Crystal & Symmetry & System & Method & Surface energy γ [J m-2] \\
\hline
ordered Sn0.5Ge0.5O2 (100) & #31 & d_slab = 9.2 Å & rigid-ion Morse (force field) & 2.18 \\